First-principles data

Task: estimate the r²SCAN+U+rVV10 result for the (0001) surface of Ni6Mo2Sb2O17 (R32).
Answer: ionization potential (semilocal DFT) 8.83 eV and electron affinity E_ea calculated with a semilocal XC functional 5.85 eV

Task: estimate the r2SCAN result for AlRh (Pnma).
Answer: crystallographic density D_x 7.50 g/cm^3, decomposition energy ΔE_d (compound minus competing phases) 396 meV atom⁻¹, cohesive energy 5.29 eV per atom and N(E_F) 0.35 per eV per atom
In the lab, AlRh (Pm-3m) shows a density of 8.1 g/cm³ (X-ray).

Q: What does HSE06 give for chalcopyrite ZnSiAs2?
A: The formation energy is -0.27 eV per atom.
Measurements on it find a formation enthalpy of -92.9 kJ/mol.

Task: estimate the r2SCAN result for Al2Hf5C3 (R-3m).
Answer: V/N 15.8 A^3/atom

Task: estimate the a learned potential (on structures that it relaxed and DFT didn't) result for AlLi5F8 (P4_332) (ion: Li, by: vacancy, directions: 3).
Answer: activation energy for lithium migration in all three dimensions by the vacancy mechanism, from a machine-learned interatomic potential 0.16 eV

Task: estimate the PBEsol result for CrSi (P4/nmm).
Answer: crystallographic density D_x 5.78 g/cm^3, decomposition energy ΔE_d (compound minus competing phases) 82 meV atom⁻¹ and N(E_F) 0.37 per eV per atom
Measurements on CrSi (cubic, P213) find a density of 5.43 g/cm³ (theoretical density).

Task: estimate the PBEsol result for the (100) surface of δ′-Ti2N (I4_1/amd).
Answer: specific surface energy 2.12 J/m^2

Q: What does r²SCAN+rVV10 give for AlGaZnLi2S5 (P2_1)?
A: The formation energy is -1.25 eV per atom.